First-principles data

| Formula | Space group | Case | Theory | Remark | Result |
|---|---|---|---|---|---|
| periodic stack of TiO2 and GeO2 (100) layers sharing one rutile lattice | - | P2/m symmetry, alternating blocks of 3 and 3 cation planes, mechanically free | DD-PBE0 on r²SCAN+rVV10 geometries | not checked against measurements | calculated energy gap 3.2 eV |
| SiH3OC(CH3)(CHC(CH3)(O))* on Si-terminated IrSi(011) (b < a < c setting) | - | - | rev-vdW-DF2 | this method missed its lab check on binding energies; a lower, chelated state may have been missed | ΔG of adsorption at 200 °C and a pressure of 10 Pa, harmonic adsorbate model -0.34 eV; ΔG of adsorption at 300 °C and a pressure of 10 Pa, harmonic adsorbate model -0.03 eV; ΔG of adsorption at 400 °C and a pressure of 10 Pa, harmonic adsorbate model 0.28 eV |
| diamond cubic Si | Fd-3m | interstitial Mn, charge +2, spin 5/2, about Td symmetry, nucleus: Si with 4 Si at 2.35 to 2.36 Å, 4.54 Å from the atom with the most spin, mean of 12 alike | r²SCAN on HSE06 geometries | the isotropic part lacks core polarization | Si-29 contact hyperfine constant -1.36 MHz; anisotropic part b of the silicon-29 hyperfine interaction (where A∥ = a + 2b) -0.23 MHz |
| aluminum nitride (AlN) | - | Zn atom occupying an Al lattice site, N_defect = 1e20 cm^-3, charge state -1, free-carrier scattering omitted | PBEsol (partly with r²SCAN force constants) + T-matrix and Boltzmann transport | the same calculation in r2SCAN missed its lab check on dopants that give free carriers; the defect's scattering is probably a little low | average inverse phonon lifetime due to defects at 2 THz 0.54 ns⁻¹; average inverse phonon lifetime due to defects at 3 THz 5.6 ns⁻¹; average inverse phonon lifetime due to defects at 4 THz 81 ns⁻¹; average inverse phonon lifetime due to defects at 6 THz 90 ns⁻¹; average inverse phonon lifetime due to defects at 8 THz 82 ns⁻¹; average inverse phonon lifetime due to defects at 12 THz 90 ns⁻¹ |
| reaction of HCl with Y(OH)2(H2O)–OY(OH)2(H2O) (model compound for Y2O3) that cleaves the Y–O linkage in aqueous solution | - | microsolvated by 3 additional H2O, c(preassociated etchant) = 1 mol/L, entering ligand first adds to the metal center | ωB97M-V/C-PCM//B3LYP-D4 | this method missed its lab check; includes the metal's uptake of water; the metal may hold too few waters; forms with a further bridge, which can be much lower, were left out | reactant-complex free energy at 25 °C, referenced to the free reactants -187.6 kJ mol⁻¹; free energy of the Y–Cl bond-forming transition state TS1 relative to the isolated reactants at 25 °C -172.7 kJ mol⁻¹; Gibbs energy with respect to the infinitely separated reactants of the intermediate with the bond intact and a new group other than water coordinated to the metal at 25 °C -189.0 kJ mol⁻¹; Gibbs free energy of TS2 (Y–O bond cleavage) relative to the separated reactants at 25 °C -137.0 kJ mol⁻¹; product-complex free energy at 25 °C, referenced to the free reactants -144.4 kJ mol⁻¹ |
| GaAs (F-43m) with Ge replacing 3.7% of the As atoms (8.1×10²⁰ cm⁻³) | - | periodic neutral impurities, r2SCAN lattice of the undoped host, spin-orbit coupling neglected | r²SCAN | the same calculation in HSE06 missed its lab check | calculated doping-induced band gap change between the host-like band edges -0.082 eV |
| cubic silver (Ag) | Fm-3m, No. 225 | O in an interstitial site at the intrinsic (111) stacking fault | r²SCAN (VASP) | not checked against measurements | segregation energy at the lowest-energy site in the fault (negative = bound) -0.180 eV |
| one Mo atom on suspended single-layer 1H-MoTe2 with two vertically aligned Te vacancies, one per face | - | - | r²SCAN+rVV10 | this method missed its lab check; the top is a crossing of two electronic states | relative energy of the permeation transition state (reference: isolated atom) -3.51 eV; transition-state energy for passing through the sheet, relative to bulk Mo 2.48 eV; ΔETS for passing through the sheet (ref. adatom on pristine sheet) -2.47 eV |
| gas-phase reaction Rh(C5Me5)(CO)2 → Rh(C5Me5)(CO) + CO | - | - | a collision-limit estimate on r²SCAN-D4//PBE0-D3(BJ) | not checked against measurements; the program warned about an electronic state; a ground state's spin is unsure | log10 of the upper limit to the high-pressure-limit rate constant (s⁻¹) at 200 °C -9.0; log10 of the upper limit to the high-pressure-limit rate constant (s⁻¹) at 300 °C -4.3; log10 of the upper limit to the high-pressure-limit rate constant (s⁻¹) at 400 °C -0.9 |
| non-crystalline InGaZnO4 | - | Ga atom (bonded to 5 O and 1 H; to 5 O without the defect; 1.83 Å from the defect) at interstitial H (charge -1; as H on metal; nearest metals Zn at 1.6 Å, Ga at 1.8 Å, Ga at 2.7 Å, In at 3.1 Å and Ga at 3.3 Å) | LAK on r²SCAN geometries | such values missed their lab check; a learned potential made the glass; usually not the lowest form at this charge | C_Q (e²qQ/h) of ⁷¹Ga -11.6 MHz |
| O vacancy holding one H in amorphous Ga-Zn oxide (Ga:Zn = 1:5) | - | - | HSE06 (relaxed in HSE06) | a learned potential made the glass; not checked against measurements | site-to-site standard deviation of the H incorporation energy into the vacancy from H2 gas, per H, q = 0 (empty) and q = +1 (filled), EF at the CBM 0.28 eV; site-to-site standard deviation of the H incorporation energy into the vacancy from H2 gas, per H, q = +2 (empty) and q = +1 (filled), EF at the CBM 0.51 eV |
| bare Ru(0001) | - | Ru atom (in C8H10ORu; bonded to 7 C, and to 3 Ru of the surface) of reacted RuCpEt(CO)2 (split into C8H10ORu (on Ru) and CO (on Ru)), coverage 0.99 per nm² | PBEsol ΔSCF on r²SCAN+rVV10 geometries | not checked against measurements; other products may be lower; less sure for a transition metal in a compound | core-level Ru 3d5/2 binding-energy shift (relative to Ru bonded to 8 C in gaseous RuCpEt(CO)2, after adding the adsorbate-free surface's work function) -1.63 eV |
| gaseous Sc(N(CH3)2)Br2 | - | - | ωB97X-D3(BJ) | - | dipole moment 3.68 D |
| additional O atom in a-MoN | - | mean over sampled cells, zero-point vibrations neglected | r²SCAN | not checked against measurements; a most stable site has a host atom moved to another place, and a lower one may have been missed; an unconverged hop may be higher; leaves out a cell with no converged saddle; for H in metallic glasses such barriers are mostly above the measured ones; a learned potential made the glass | activation energy for diffusion Qd 2.55 eV |
| H-covered 4H-SiC(000-1) with bilayer steps, apart from the reacting sites | - | reaction SiH3CH3(g) → SiH2CH3* + H* (dissociative adsorption; SiH2CH3 goes to the C atom and H to the Si atom) at an atom of a step's edge and a top atom bonded to it (bare Si and bare C), in-plane supercell area 2.62 nm² | HSE06-D3(BJ)//r²SCAN+rVV10 | r2SCAN+rVV10 missed its lab check on barriers | activation energy with respect to the adsorbed reactant 0.19 eV; transition-state energy relative to the separated reactants -0.46 eV; activation energy for the back reaction 2.91 eV; overall energy barrier (largest rise from any state to a later one) 0.19 eV |
| (101) surface of α-cristobalite SiO2 with 4.9 fluorine atoms per square nanometer | - | etch step (*O)3SiF + H(g) → (*O)2SiHF + *O• (H• breaking the Si-O back bond, from the Si side), A_cell = 1.63 nm² | transition-state theory on HSE06-D3(BJ)//r²SCAN+rVV10 with a ωB97M-V cluster correction | r2SCAN+rVV10 missed its lab check on barriers; a lower path may exist; semilocal DFT tends to lower or remove radicals' barriers; the saddle may be that of another motion | log10 of the rate of passage through the TS in s⁻¹ per free site from the gas-phase reactant at 1 Torr and 25 °C -29.5; log10 of the rate of passage through the TS in s⁻¹ per free site from the gas-phase reactant at 1 Torr and 250 °C -14.7; log10 of the rate of passage through the TS in s⁻¹ per free site from the gas-phase reactant at 1 Torr and 600 °C -6.9 |